LAK on r2SCAN geometries predicts that a Zn atom (bonded to 4 O; 3.24 Å from the defect) at interstitial H (charge -1; as a hydroxyl; nearest metals Zn at 2.4 Å, Zn at 2.4 Å, Zn at 2.5 Å, In at 2.7 Å and Ga at 2.8 Å) in InGaZnO₄ in the amorphous phase (remark: such values missed their lab check; a learned potential made the glass; metals trap two of the electrons, and in HSE06 such forms are almost never as stable as charge +1; includes a lasting rearrangement of the glass) has a C_Q(⁶⁷Zn) of 28.0 MHz.